Computed values

Task: estimate the HSE06 ΔSCF on r2SCAN+rVV10 geometries result for a surface O atom (bonded to H and Hf, and to Zn of the adsorbate; level with the adsorbate-free surface's top heavy atom) beside the adsorbed product of the step O-H* + ZnEt2 → O-ZnEt* + C2H6 on hydroxylated m-HfO<sub>2</sub>(-111) with 2.3 terminal OH, 2.3 bridging OH and 2.3 H<sub>2</sub>O per nm² (coverage 0.76 per nm²) (remark: its lab check passed, but had no case like this; the product may have lower forms).
Answer: O 1s core ionization energy (relative to the vacuum level of the surface with no adsorbate, calibrated using one experimental peak) 535.97 eV and ΔE<sub>B</sub>(O 1s) relative to the substrate line 1.24 eV